[r2SCAN] orthorhombic Na2RbP (Pmmn, #59): compression modulus = 17 GPa